DFT results

Li2O in Fm-3m (at 4 GPa) was studied in HSE06@PBE, where its computed smallest direct gap equals 7.487 eV.
rhombohedral PbSiBiSb in R3m was studied in rev-vdW-DF2, where its volume equals 31.4 Å³/atom.
A two-dimensional (2D) nanosheet of SnTa₃Se₈ was studied in PBEsol, where its work function equals 4.97 eV.
tetragonal Bi₂O₂Se in I4/mmm was studied in PET-OMAD-S (machine-learned potential) (remark: without LO-TO splitting), where its highest zone-center phonon frequency equals 410 cm-1.
Ga8NAs4Sb3 in P3m1 was studied in PET-OMat-S (machine-learned potential) (remark: without LO-TO splitting), where its highest zone-center phonon frequency equals 549 cm-1.
monoclinic SnMo₂HfS₈ in C2/m was studied in PET-OMAD-S (machine-learned potential), where its lowest optical phonon at the zone centre (negative if imaginary) equals -164.7 cm⁻¹.
Within SevenNet-0 (machine-learned potential), HfVN2 in P4/mmm is found to have an elastic constant C44 of 36.97 GPa, a Poisson's ratio (Hill average) of 0.406, a longitudinal speed of sound in a polycrystal of 5.978 km/s, a transverse speed of sound in a polycrystal of 2.374 km/s and an elastic Debye temperature of 365.6 K.
monoclinic AlB₂N₂P in Cm was studied in LDA, where its volume equals 12.0 Å³/atom.
Within PBE+D3(BJ), Mo2V2S7Te in P3m1 (-1% biaxial strain in the (0001) plane) is found to have a volume of 17.3 Å³/atom.
tetragonal Ni₂FeGe in P4/mmm (biaxially strained by -1% in the (001) plane) was studied in PBEsol (remark: not the ground state), where its net magnetic moment equals 0.58 μB/atom.
monoclinic Ni₃Pt₄Fe₇ in Pm was studied in PBEsol, where its density of states within about 0.4 eV of the Fermi level equals 0.773 states/eV per atom, its spin polarisation near the Fermi level equals -31.23 % and its largest spin moment on one atom equals 2.778 μB.
Ag2CuIn in Pmm2 was studied in r2SCAN, where its formation energy equals 0.02 eV/atom.